- ZrNiCuAl in P63mc: EAM (force field) Voigt–Reuss–Hill shear modulus 24.79 GPa, Young's modulus (Voigt–Reuss–Hill average) 69.00 GPa, elastic stiffness constant C<sub>11</sub> 136.4 GPa, elastic stiffness constant C<sub>12</sub> 106.7 GPa, elastic stiffness constant C<sub>13</sub> 74.66 GPa, elastic stiffness constant C<sub>33</sub> 170.8 GPa
- Hf<sub>3</sub>ZrTi<sub>2</sub>Au<sub>3</sub>Cu<sub>3</sub> in Cmm2, +1.2% uniaxial strain along [001]: HSE06 volume 17 Å3/atom
- K<sub>2</sub>MnCl<sub>4</sub>Br<sub>2</sub> in I4/mmm: LDA total magnetic moment per atom 0.3 Bohr magnetons per atom
- Pb<sub>4</sub>SnS<sub>3</sub>Se<sub>2</sub> in Imm2, -3% biaxial strain in the (100) plane, other dimensions held: SevenNet-l3i5 (machine-learned potential) (remark: without LO-TO splitting) ω<sub>max</sub>(Γ) 219 cm-1
- Al4PAs2Sb in P-4m2: PET-OMAD-S (machine-learned potential) E<sub>form</sub> -0.4 eV per atom
- CsLiSnBr<sub>5</sub>Cl in P1: PBEsol ε<sub>∞</sub> (isotropic average) 3.129, zero-frequency electronic refractive index (directional average) 1.769
- PbSn<sub>5</sub>Se<sub>6</sub> in C2/m: r²SCAN calculated band-gap energy 0.0 eV
- Na<sub>2</sub>CdSbH in P4/mmm: r²SCAN ρ<sub>calc</sub> 4.769 g/cc, mean nearest-neighbour (NN) spacing 2.462 Å, a 4.466 Å, unit-cell edge length c 4.908 Å, average distance from the Cd site to its 2 nearest neighbors 2.454 Å